PBEsol predicts that ordered V3Al0.5Ga0.5 in P-4m2, tetragonal (-1.5% (001) biaxial strain) has an average volume per atom of 13.3 Å³ per atom. rSCAN gives RhMn3Ti4 in P4/mmm, tetragonal an average volume per atom of 13.3 Å³ per atom.